[r2SCAN+rVV10] CsCuAl3Si (P4/nmm): ρ_calc = 3.93 g cm⁻³, signed distance to the hull of all other phases (positive above) = 12 meV per atom, energy of cohesion = 3.65 eV atom⁻¹, electronic DOS g(EF) = 0.18 per eV per atom
[HSEsol] NaAcMg4Zn12N12 (R3): ρ_calc = 6.21 g cm⁻³, signed distance to the hull of all other phases (positive above) = 49 meV per atom